LDA gives CaZnGeSb2 [P-6m2] a calculated bandgap of 0.00 eV.
PBEsol predicts that HfTa4C5 (tetratantalum hafnium pentacarbide) [C2/m] has an average volume per atom of 11.2 Å³/atom.
PBEsol gives Cu2SnO4 [Fd-3m] an E_form of -0.86 eV atom⁻¹.
LDA predicts that ordered Si0.5Ge0.5 [P6_3/mmc] has a bulk modulus B0 of 82 GPa.
MACE-MPA-0 (machine-learned potential) gives ordered Co2Si0.75Ge0.25 [Pm] (+1.5% isotropic strain within the (001) plane) an average volume per atom of 11.0 Å³/atom.
PBE predicts that Ti2NbRu4Al [R-3m] (-0.8% isotropic strain within the (11-20) plane) has an average volume per atom of 14.6 Å³/atom.
rigid-ion Morse (force field) predicts that Mg2SnSiO6 [R3] (remark: without LO-TO splitting) has a highest-frequency Γ mode without LO–TO splitting of 830 cm⁻¹.
PBE gives NaCuO [I4/mmm] (-1.5% uniaxial deformation along [100]) a calculated bandgap of 1.24 eV.
GFN1-xTB (tight binding) predicts that Sn2Si [P3m1] has an average volume per atom of 29.8 Å³/atom.
PBEsol gives PdAu2In3 [Cmmm] (-2% isotropic strain within the (100) plane) (remark: doubtful) a N(E) within ~0.4 eV of EF of 0.368 states/eV per atom and a ΔE vs. the undeformed cell of 6.528 meV per atom.
r2SCAN gives ScZn2Te3Cl [P-6m2] an E_form of -0.71 eV atom⁻¹.
PBEsol predicts that ordered GeSe0.5Te0.5 [Cm] (+1% isotropic strain within the (010) plane) has a hole effective mass (harmonic mean over directions) of 0.088 m₀, a ΔE vs. the undeformed cell of 1.316 meV per atom and an average in-plane normal stress (+ tensile, − compressive) of 0.933 GPa.
PBE predicts that HfZr2Al [Fm-3m] has a ρ_calc of 7.716 g/cm3, an avg. NN distance rNN of 3.004 Å, an a-axis lattice constant of 6.938 Å and a mean distance d_avg of the 8 nearest atoms from the Al site of 3.004 Å.
PBE gives NaVO2 [C2/m] a mean distance d_avg of the 4 nearest atoms from the V site of 2.045 Å.
HSE06 gives YInGa2O6 [R3] a calculated min. direct gap of 4.338 eV.
PBE gives Mn2Ir2SnSi [Pmn2_1] a total magnetic moment per atom of 1.25 μB/atom.